First-principles data

1. Ti at the Ir/TaN coincidence phase boundary, (111) plane of Ir against the N-terminated (0001) plane of WC-type TaN, one solute per 1.02 nm² of interface, lattice-matched at 16:13 surface cells with a 13.9° twist, mismatch strain of 2.7% and 2.7% taken up by TaN: r²SCAN (remark: not checked against measurements; an idealized interface, with no sites tried inside the TaN; the fracture surfaces are metastable) E_seg,FS (solute, bulk Ir substitutional site to TaN fracture surface, negative if bound) -1.01 eV
2. Cu at the coincidence interface of Ir(111) with bcc Ta(110), one solute atom per 0.77 nm², matched at 6:5 surface cells, rotated by 19.5°, Ta strained by 0.8% and -1.3%: r²SCAN (remark: not checked against measurements; an idealized interface, with no sites tried inside the Ta; the conductor would break within itself first) segregation energy E_seg^surf for the Ta free surface exposed by fracture, measured from a substitutional bulk Ir site (< 0 if bound) -0.44 eV